Calculated properties

We ran r2SCAN-D4/SMD//B3LYP-D4 on the wet-etch step in which HF in water breaks the Si-O bond of the SiO2 cluster model SiF3-OSi(OH)3 (microsolvated with 1 extra H2O, 1 mol·L⁻¹ etchant, associative (via adduct)) (remark: this method missed its lab check) and found that its free energy of the pre-reaction complex with respect to the isolated reactants at 25 °C is 18.2 kJ/mol, its free energy of TS1 (Si–F formation with H transfer) relative to the isolated reactants at 25 °C is 25.3 kJ/mol, its relative free energy ΔG of the adduct IM1 at 25 °C (separated reactants taken as zero) is 16.0 kJ/mol, its ΔG(separated reactants → TS2) at 25 °C (H transfer) is 17.6 kJ/mol and its relative Gibbs energy of the post-reaction complex (25 °C, separated reactants as zero) is 23.3 kJ/mol. When an O dangling bond on an O with a single Al neighbor near the interface of amorphous Al2O3 on single-layer WSe2 (1.1 Å into the amorphous Al2O3 from interface 2, total charge 0, reaction: O-H + H′2 → O-H′ + HH′) is calculated with HSE06+D3(BJ) + transition-state theory with a kT/h prefactor (remark: one path at one site in one model; not checked against measurements), the log10 of the zero-point-energy-corrected forward reaction frequency in Hz (s⁻¹) at 125 °C is -10.5, the log10 of the zero-point-energy-corrected forward reaction frequency in Hz (s⁻¹) at 400 °C is -0.7, the decadic logarithm of the ZPVE-corrected rate constant of the reverse reaction in s⁻¹ at 125 °C is -10.5 and the decadic logarithm of the ZPVE-corrected rate constant of the reverse reaction in s⁻¹ at 400 °C is -0.7. When an O atom (bonded to 4 In; 3.47 Å from the defect) at an O vacancy with one H 2.5 Å away (charge -1; as H on metal; the missing O was bonded to 3 In and 1 Zn; the metals nearest to the vacant site are In at 1.6 Å, In at 1.8 Å, Zn at 2.7 Å, In at 2.7 Å and In at 3.3 Å) in amorphous In-Ga-Zn oxide (In:Ga:Zn = 5:1:3) is calculated with HSE06 on r2SCAN geometries (remark: such values missed their lab check; a learned potential made the glass; metals trap two of the electrons, and in HSE06 such forms are almost never as stable as charge +1), the nuclear quadrupole coupling constant C_Q of ¹⁷O is 3.98 MHz. When α-quartz SiO2(10-10) with 7.6 vicinal silanols per nm², after adsorbing 4.6 HF per nm² (A = 1.31 nm² per surface cell) is calculated with r2SCAN+rVV10, the mean net atomic charge (Bader) of added F with 1 Si neighbours is -0.87 e and the r(F-Si), average bond length for added F atoms bonded to 1 Si is 1.581 Å.